{"formula": "indium gallium oxide (amorphous, 1 In per 5 Ga)", "case": "O atom (of those within 4 Å) whose 1s level changes most at interstitial H (charge -1)", "xc": "HSE06 ΔSCF on r²SCAN geometries", "remark": "not checked against measurements; a learned potential made the glass; without the cell's charged background, about 0.2 eV higher per unit of positive charge; some sites include a lasting rearrangement of the glass; most sites probably have a lower form", "O 1s ⟨ΔE_b⟩ over 32 sites (zero at the mean O binding energy of the film without defects) [eV]": -0.31, "O 1s core-level shift (CLS) from the mean O 1s BE of the defect-free film, minimum across 32 sites [eV]": -1.23, "O 1s core-level shift (CLS) from the mean O 1s BE of the defect-free film, maximum across 32 sites [eV]": 0.54, "O 1s BE shift vs. the defect-free film's O mean (average of the 14 sites with 3 Ga as bonded neighbors) [eV]": -0.16, "ΔBE(O 1s) vs. the defect-free film's O mean, avg. of the 3 sites bonded to 2 In + 1 Ga [eV]": -0.50, "ΔBE(O 1s) vs. the defect-free film's O mean, avg. of the 8 sites bonded to 1 In + 2 Ga [eV]": -0.43}